{"formula": "polar orthorhombic hafnium oxide", "sg": "Pca2_1, No. 29", "case": "complex formed by a Mg-for-Hf substitution and a Ti-for-Hf substitution (MgHf–TiHf), charge -1, spin 1/2, about C1 symmetry, nucleus: Hf with 7 O at 2.03 to 2.27 Å, 2.24 Å from the atom with the most spin", "xc": "hybrid DFT (HSE06)", "remark": "this charge is never the stable one; the electron may be partly the host's own; the isotropic part lacks core polarization", "¹⁷⁷Hf isotropic hyperfine parameter a_iso [MHz]": -16.1, "¹⁷⁷Hf dipolar HFC A_dip (A∥ = A_iso + 2A_dip) [MHz]": -0.73}